| formula | case | method | remark | result |
|---|---|---|---|---|
| reaction Ru(acac)3* → Ru(acac)2* + acac* on Ru(0001) precovered with 0.6 acac per nm² | 1.59 nm² cell, acac: acetylacetonate | harmonic transition-state theory on RPBE//rev-vdW-DF2 | the barrier may be too high, as the path starts above the reactants' lowest state; DFT didn't follow the whole path; may be too fast, as any rise to the separated fragments isn't counted; the reactant is unbound in this method, so this means little | log₁₀ of the forward rate constant kf (s⁻¹) at 200 °C 8.4; log₁₀ of the forward rate constant kf (s⁻¹) at 300 °C 9.1; log₁₀ of the forward rate constant kf (s⁻¹) at 400 °C 9.7 |
| loss of one H atom from adsorbed CH3N(CH2)CH2 to the Mo(110) surface, leaving CH3N(CH)CH2* and H* | - | harmonic transition-state theory on rev-vdW-DF2 | this method missed its lab check on barriers | log₁₀ of the forward rate constant kf (s⁻¹) at 200 °C 7.8; log₁₀ of the forward rate constant kf (s⁻¹) at 300 °C 8.8; log₁₀ of the forward rate constant kf (s⁻¹) at 400 °C 9.4; lg(k_rev/s⁻¹) at 300 °C, site-normalised, unit coverages 4.4 |